At the r2SCAN meta-GGA level, F at the Σ7 (321)[-111] symmetric tilt grain boundary in bcc Mo (one solute atom per 0.93 nm²) (remark: not checked against measurements) shows a free-surface segregation energy from a substitutional site in bulk Mo (negative if bound) (solute left where the cleavage finds it) of -5.96 eV. At the r2SCAN meta-GGA level, W at the coincidence boundary between Mo (110) and hexagonal wurtzite AlN (000-1) terminated by N (1 solute per 0.84 nm², 6:5 surface unit cell match, twist angle 19.5°, AlN strain 1.4% and -0.6%) (remark: not checked against measurements; an idealized interface, with no sites tried inside the AlN) shows a free-surface segregation energy from a substitutional site in bulk Mo (negative if bound) (solute on the Mo fracture surface) of 0.01 eV. At the r2SCAN meta-GGA level, W at the coincidence interface of Mo(110) with N-terminated TiN(111) (one solute atom per 0.98 nm², matched at 14:13 surface cells, rotated by 0.8°, TiN strained by 0.2% and -2.7%) (remark: not checked against measurements; an idealized interface, with no sites tried inside the TiN; the fracture surfaces are metastable) shows a free-surface segregation energy from a substitutional site in bulk Mo (negative if bound) (solute on the Mo fracture surface) of 0.01 eV. According to r2SCAN meta-GGA, Si at the Mo(110)/β-Si3N4(0001) coincidence interface (1 solute per 1.05 nm², 15:2 surface unit cell match, twist angle 19.5°, Si3N4 strain 3.6% and 1.5%) (remark: not checked against measurements; an idealized interface, with no sites tried inside the Si3N4; the fracture surfaces are metastable) has a free-surface segregation energy from a substitutional site in bulk Mo (negative if bound) (solute on the Mo fracture surface) of -1.21 eV. According to r2SCAN meta-GGA, Si at the coincidence interface of Mo(110) with bcc Ta(110) (one solute atom per 0.63 nm², matched at 9:8 surface cells, rotated by 19.5°, Ta strained by 1.1% and 1.1%) (remark: not checked against measurements; an idealized interface, with no sites tried inside the Ta; an atom of the conductor has entered the other material) has a free-surface segregation energy from a substitutional site in bulk Mo (negative if bound) (solute on the Ta fracture surface) of -1.44 eV. At the r2SCAN meta-GGA level, Si at the Mo/TaN coincidence phase boundary, (110) plane of Mo against the Ta-terminated (0001) plane of WC-type TaN (1 solute per 1.05 nm², 15:14 surface unit cell match, twist angle 0.4°, TaN strain 1.4% and -0.7%) (remark: not checked against measurements; an idealized interface, with no sites tried inside the TaN; the host has moments that may be an artifact) shows a free-surface segregation energy from a substitutional site in bulk Mo (negative if bound) (solute on the Mo fracture surface) of -1.18 eV. At the r2SCAN meta-GGA level, fluorine segregated at the Mo(110)∥Ti(0001) coincidence interface (1.05 nm² of interface per solute atom, supercell with 15:14 surface cells, rotation angle 0.4°, in-plane strains in Ti of 1.4% and -0.6%) (remark: not checked against measurements; an idealized interface, with no sites tried inside the Ti; the partner has distorted; a lower, rearranged form isn't counted; the host has moments that may be an artifact) shows a free-surface segregation energy from a substitutional site in bulk Mo (negative if bound) (solute on the Ti fracture surface) of -6.77 eV. According to r2SCAN meta-GGA, tantalum at the coincidence-lattice interface of molybdenum (110) with the oxygen-terminated (0001) face of α-quartz SiO2 (1 solute per 1.19 nm², 17:6 surface unit cell match, twist angle 4.7°, SiO2 strain -0.9% and -4.3%) (remark: not checked against measurements; an idealized interface, with no sites tried inside the SiO2; the partner has distorted; the conductor would break within itself first; the fracture surfaces are metastable; the bare oxygen-rich face may have a lower form) has a free-surface segregation energy from a substitutional site in bulk Mo (negative if bound) (solute on the Mo fracture surface) of 0.02 eV. At the r2SCAN meta-GGA level, magnesium segregated at the Mo(110)∥Ru(0001) coincidence interface (1.05 nm² of interface per solute atom, supercell with 15:16 surface cells, rotation angle 24.7°, in-plane strains in Ru of 3% and 0.9%) (remark: not checked against measurements; an idealized interface, with no sites tried inside the Ru) shows a free-surface segregation energy from a substitutional site in bulk Mo (negative if bound) (solute on the Ru fracture surface) of -1.58 eV.